DFT results

Q: What does HSE06 give for AsRhSr (space group P6₃/mmc, #194)?
A: The density of states N(E) averaged over approximately EF ± 0.2 eV is 0.802 states/eV per atom.

Q: What does r²SCAN give for the (110) surface of Zr8Sn (space group I4/mmm) (13.6 Å film)?
A: The average nearest-neighbor distance is 3.091 Å, the slab thickness between the outermost nuclei is 11.26 Å and the closest atom–atom distance is 3.045 Å.

Q: What does PBEsol give for the (001) surface of Co2Cu2Al (space group I4/mmm) (14.2 Å film)?
A: The net magnetic moment μ is 0.27 μB/atom.

Task: estimate the rVV10 result for a 2D form of Mo₂S₃Se₃Ta (space group Cm, #8) (2 ML) (remark: doubtful).
Answer: work function 5.65 eV

Q: What does r²SCAN give for a P-for-Se substitution (site 3 of 6) in Hf₂Se₃ (space group Cc, #9) (substitution level 1/24)?
A: The ΔE_sub is 0.27 eV.

Q: What does HSE06 give for a Ba-for-Rb substitution (site 2 of 2) in CsI₅Rb₄ (space group R-3m, #166) (substitution level 1/12)?
A: The ΔE_sub is 0.93 eV.

Q: What does DD-r²SCANH give for a Se-for-S substitution in FIrS (space group R3m, #160) (substitution level 1/16)?
A: The theoretical widest gap in the density of states around EF is 2.349 eV and the theoretical energy gap between occupied and unoccupied states is 2.349 eV.

Q: What does HISS give for a (010) slab of BiInS₂ (space group C2/m, #12) (3.7 Å thick) (remark: doubtful: this k-mesh is coarse for a metal)?
A: The valence band maximum below the vacuum level is 5.92 eV.

Task: estimate the r²SCAN result for Cd4Sn3GeAs8 (space group C2).
Answer: average distance from Sn to its 4 nearest neighbors 2.620 Å and average distance from Ge to its 4 nearest neighbors 2.468 Å

Task: estimate the HISS result for a neutral Au vacancy in Nb2AuC (space group R-3m) (28-atom cell).
Answer: density of states N(E) averaged over approximately EF ± 0.4 eV 0.420 states/eV per atom

Q: What does r²SCAN+D3(BJ) give for Nb₃Ru (space group P4/mmm, #123)?
A: The density of states N(E) averaged over approximately EF ± 0.4 eV is 0.568 states/eV per atom.

Q: What does PBEsol give for a Rh-for-Ta substitution in tantalum tetratelluride (space group C2/c, #15) (substitution level 1/6)?
A: The theoretical energy gap between occupied and unoccupied states is 0.000 eV.